First-principles data

## I1 K1 O6 Ti1 [No. 149]
r2SCAN results
magnitude of C_Q(Ti): 12.7 MHz
frequency of the uppermost Ti NQR line: 2.73 MHz
V_zz at the I nucleus: 0.46 ×10²¹ V/m²
η of the EFG at I: 0.00
magnitude of C_Q(I): 7.57 MHz
frequency of the uppermost I NQR line: 2.27 MHz

## In2 Ir1 Sr1 [No. 63]
r2SCAN results
magnitude of C_Q(In): 203 MHz
frequency of the uppermost In NQR line: 33.7 MHz